Calculated properties

| Crystal | Space group | Method | Result |
|---|---|---|---|
| KMnSnI5 | C2/c | r2SCAN + spin-orbit coupling | Mn orbital moment for magnetization along [1 0 0.24] 0.030 μ_B; orbital magnetic moment of manganese with spins along the b axis 0.029 μ_B |
| Al5 Fe1 Pd1 Sr1 | No. 44 | r2SCAN + spin-orbit coupling | Fe orbital moment for magnetization along the c axis 0.066 μ_B; local orbital moment on Fe for spin quantisation along the a axis 0.066 μ_B |
| Mg1 Mn1 Sb1 | No. 62 | r2SCAN + spin-orbit coupling | local orbital moment on Mn for spin quantisation along the a axis 0.028 μ_B; Mn orbital moment for magnetization along the c axis 0.032 μ_B |
| Ni1 Pt1 | No. 129 | r2SCAN + spin-orbit coupling | Pt orbital moment for magnetization along the c axis 0.044 μ_B; local orbital moment on Ni for spin quantisation along the a axis 0.032 μ_B; local orbital moment on Pt for spin quantisation along the a axis 0.058 μ_B |
| Mn1 Rh1 Ru1 Si1 | No. 216 | r2SCAN + spin-orbit coupling | m_orb(Mn) for M ∥ [1 −1 1] 0.023 μ_B; m_orb(Rh) for M ∥ [1 −1 1] 0.008 μ_B; m_orb(Mn) for M ∥ [110] 0.024 μ_B; m_orb(Rh) for M ∥ [110] 0.009 μ_B |
| Mn2 Pd8 Zn1 | No. 12 | r2SCAN + spin-orbit coupling | orbital magnetic moment of manganese with spins along the b axis 0.018 μ_B; m_orb(Mn) for M ∥ [104] 0.016 μ_B |
| MnFeCo2Ga4 | C2/m | r2SCAN + spin-orbit coupling | orbital magnetic moment of manganese with spins along the b axis 0.020 μ_B; Mn orbital moment for magnetization along [−0.02 0 1] 0.016 μ_B; Fe orbital moment for magnetization along [−0.02 0 1] 0.067 μ_B; Co orbital moment for magnetization along [−0.02 0 1] 0.079 μ_B |
| Ga1 Mn1 Ru1 V1 | No. 99 | r2SCAN + spin-orbit coupling | Mn orbital moment for magnetization along the c axis 0.013 μ_B; Ru orbital moment for magnetization along the c axis 0.032 μ_B; Ga orbital moment for magnetization along the c axis -0.003 μ_B; local orbital moment on Mn for spin quantisation along the a axis 0.023 μ_B |
| CaBiRuO6 | P-31c | r2SCAN + spin-orbit coupling | Ru orbital moment for magnetization along [0.09 0 1] -0.019 μ_B; O orbital moment for magnetization along [0.09 0 1] 0.002 μ_B; m_orb(Ru) for M ∥ [120] -0.014 μ_B; m_orb(O) for M ∥ [120] 0.002 μ_B |
| LaMn3Ge2 | P63/mmc | r2SCAN + spin-orbit coupling | La orbital moment for magnetization along the c axis -0.011 μ_B; local orbital moment on La for spin quantisation along the a axis -0.004 μ_B |
| Co1 Pd8 Zn2 | No. 12 | r2SCAN + spin-orbit coupling | Co orbital moment for magnetization along [0.35 0 1] 0.080 μ_B |
| Ni3 Rh3 Ru1 | No. 176 | r2SCAN + spin-orbit coupling | Ru orbital moment for magnetization along the c axis -0.006 μ_B; Rh orbital moment for magnetization along the c axis 0.013 μ_B; local orbital moment on Rh for spin quantisation along the a axis 0.013 μ_B |
| HfTaMn4 | P-3m1 | r2SCAN + spin-orbit coupling | Hf orbital moment for magnetization along [0.50 1 −0.40] -0.014 μ_B; Ta orbital moment for magnetization along [0.50 1 −0.40] 0.010 μ_B; Hf orbital moment for magnetization along [0.50 1 0.73] -0.007 μ_B; Ta orbital moment for magnetization along [0.50 1 0.73] 0.005 μ_B |
| C10H8Cl2MnN2 | No. 50 | r2SCAN + spin-orbit coupling | local orbital moment on Mn for spin quantisation along the a axis 0.004 μ_B; orbital magnetic moment of manganese with spins along the b axis 0.003 μ_B |
| F6 In1 Mo1 Pb1 | No. 163 | r2SCAN + spin-orbit coupling | Mo orbital moment for magnetization along the c axis -0.084 μ_B; m_orb(Mo) for M ∥ [1 −1 0] -0.075 μ_B |
| NiAs-type iron mononitride | - | r2SCAN + spin-orbit coupling | Fe orbital moment for magnetization along the c axis 0.033 μ_B; local orbital moment on Fe for spin quantisation along the a axis 0.023 μ_B |
| In4 Rh5 V1 | No. 123 | r2SCAN + spin-orbit coupling | local orbital moment on V for spin quantisation along the a axis 0.007 μ_B; orbital magnetic moment of vanadium with spins along the b axis 0.005 μ_B |
| CrTa2Se6 | C2/m | r2SCAN + spin-orbit coupling | Cr orbital moment for magnetization along [0.39 0 1] 0.000 μ_B; Ta orbital moment for magnetization along [0.39 0 1] -0.017 μ_B; m_orb(Cr) for M ∥ [2 0 −3] 0.011 μ_B; m_orb(Ta) for M ∥ [2 0 −3] -0.016 μ_B |
| Co1 Rh2 Sn1 | No. 139 | r2SCAN + spin-orbit coupling | Rh orbital moment for magnetization along the c axis 0.014 μ_B; local orbital moment on Rh for spin quantisation along the a axis 0.021 μ_B |
| La1 Sn1 V1 | No. 129 | r2SCAN + spin-orbit coupling | local orbital moment on La for spin quantisation along the a axis -0.014 μ_B |
| Cr1 Mg3 Rh4 | No. 123 | r2SCAN + spin-orbit coupling | local orbital moment on Cr for spin quantisation along the a axis 0.006 μ_B; orbital magnetic moment of chromium with spins along the b axis 0.007 μ_B |
| SrEuH2Br2 | P4mm | r2SCAN + spin-orbit coupling | Eu orbital moment for magnetization along the c axis -0.022 μ_B; local orbital moment on Eu for spin quantisation along the a axis -0.013 μ_B |
| Al3 Fe1 Y2 | No. 194 | r2SCAN + spin-orbit coupling | m_orb(Y) for M ∥ [120] -0.004 μ_B; m_orb(Fe) for M ∥ [120] 0.056 μ_B; local orbital moment on Fe for spin quantisation along the a axis 0.056 μ_B |
| Ni3 Pd2 V1 | No. 65 | r2SCAN + spin-orbit coupling | orbital magnetic moment of vanadium with spins along the b axis -0.002 μ_B; V orbital moment for magnetization along the c axis 0.003 μ_B |
| Cr1 Ga2 Ni9 | No. 123 | r2SCAN + spin-orbit coupling | Cr orbital moment for magnetization along the c axis 0.002 μ_B; local orbital moment on Cr for spin quantisation along the a axis 0.002 μ_B |
| RhPdPt2 | P4/mmm | r2SCAN + spin-orbit coupling | Rh orbital moment for magnetization along the c axis 0.097 μ_B; Pd orbital moment for magnetization along the c axis 0.002 μ_B; Pt orbital moment for magnetization along the c axis 0.088 μ_B; local orbital moment on Rh for spin quantisation along the a axis 0.075 μ_B; local orbital moment on Pd for spin quantisation along the a axis -0.010 μ_B; local orbital moment on Pt for spin quantisation along the a axis 0.096 μ_B |
| Fe2 Hf3 Zn1 | No. 123 | r2SCAN + spin-orbit coupling | local orbital moment on Fe for spin quantisation along the a axis 0.020 μ_B |
| Bi1 F6 Li1 Mn1 | No. 163 | r2SCAN + spin-orbit coupling | Mn orbital moment for magnetization along the c axis 0.004 μ_B; m_orb(Mn) for M ∥ [1 −1 0] 0.003 μ_B |
| Al1 Co1 Ir1 Y2 | No. 44 | r2SCAN + spin-orbit coupling | orbital magnetic moment of yttrium with spins along the b axis -0.001 μ_B; orbital magnetic moment of iridium with spins along the b axis 0.025 μ_B; orbital magnetic moment of aluminum with spins along the b axis -0.005 μ_B; Y orbital moment for magnetization along the c axis -0.002 μ_B |
| Mn1 Rh2 Zn1 | No. 123 | r2SCAN + spin-orbit coupling | m_orb(Mn) for M ∥ [1 −1 0] 0.020 μ_B; m_orb(Rh) for M ∥ [1 −1 0] -0.001 μ_B; Mn orbital moment for magnetization along the c axis 0.024 μ_B; Rh orbital moment for magnetization along the c axis 0.005 μ_B |
| Ni2 Pd5 Pt2 | No. 12 | r2SCAN + spin-orbit coupling | Ni orbital moment for magnetization along [1 0 0.45] 0.070 μ_B; Pt orbital moment for magnetization along [1 0 0.45] 0.131 μ_B; orbital magnetic moment of nickel with spins along the b axis 0.054 μ_B |
| ordered Hf0.5Ti0.5Cl3 | No. 163 | r2SCAN + spin-orbit coupling | m_orb(Ti) for M ∥ [120] -0.020 μ_B; Ti orbital moment for magnetization along [1 0 −0.63] -0.024 μ_B |